Computed values

ZrTi2VO8 (Cm, #8) by PBEsol (remark: doubtful: the gap is so narrow that the bands may be inverted) -> directionally averaged hole effective mass (harmonic mean) 3.912 m_0
SnMgO2 (P21/m) by PBE+D3(BJ) (remark: doubtful) -> directionally averaged hole effective mass (harmonic mean) 1.171 m_0
ordered In0.5Ga0.5Se (P-3m1, #164), biaxially strained by -2.4% in the (0001) plane by PBE+D3(BJ) -> directionally averaged hole effective mass (harmonic mean) 0.233 m_0, E_strained − E_unstrained 9.513 meV/atom, average of the two in-plane principal stresses (tension taken as positive) -2.388 GPa
TaNS (C2/m, #12) by SCAN -> directionally averaged hole effective mass (harmonic mean) 1.090 m_0
berlinite AlPO4, at 10 GPa by RPBE (remark: doubtful) -> directionally averaged hole effective mass (harmonic mean) 4.707 m_0
Pb2ZrSnO6 (Fm-3m, #225) by PBE (remark: doubtful) -> directionally averaged hole effective mass (harmonic mean) 0.781 m_0
hexagonal Na3Sb (P63/mmc), -1.5% biaxial strain in the (0001) plane by WC -> directionally averaged hole effective mass (harmonic mean) 0.206 m_0, E_strained − E_unstrained 2.447 meV/atom, average of the two in-plane principal stresses (tension taken as positive) -0.907 GPa
ordered Ba0.5Sr0.5HfO3 (P4/mmm, #123), +1% strain along the [001] axis, no transverse cell relaxation by SCAN (remark: doubtful) -> directionally averaged hole effective mass (harmonic mean) 1.276 m_0
Lu2Si2O7 (C2/m) by mBJ (remark: doubtful) -> directionally averaged hole effective mass (harmonic mean) 3.443 m_0
ordered Ba0.5Ca0.5TiO3 (Imm2, #44), biaxially strained by +1% in the (100) plane by PBEsol (remark: doubtful) -> directionally averaged hole effective mass (harmonic mean) 1.368 m_0
PbTiO3 (Amm2, #38) by PBE -> directionally averaged hole effective mass (harmonic mean) 0.503 m_0
ordered SnS1.5Se0.5 (Pmc21, #26) by LDA (remark: doubtful) -> directionally averaged hole effective mass (harmonic mean) 0.669 m_0